## Bi4FeS7(0 0 1) surface (C2/m, no. 12), outermost layer S, subsurface Bi, from the bulk band edges
HSE06 results
electron affinity: 4.10 eV